Calculations on gas-phase negative ion formation via e⁻ + BiOCl → BiO + Cl⁻ with PBE0-D3(BJ)//ωB97X-D3(BJ) (remark: not checked against measurements) yield a thermodynamic threshold (T = 0 K) of -0.60 eV.